Crystal	System	Theory	Remark	Bader charge of the attacked Al [e]	Bader charge of the leaving O [e]	Bader charge of the molecule's Br [e]	Bader charge of the transferred H [e]
amorphous Al2SiO5	reaction Al-O + HBr → Al-Br + H-O of one molecule with one Al-O bond, at one 2.09 Å bond picked for a low transition state, with the attacked Al bonded to 5 O, and the leaving O to 1 Si and 2 Al at angles of 92° and 132° to the bond, in the product	r²SCAN+rVV10	a learned potential made the glass	2.49	-1.52	-0.73	0.62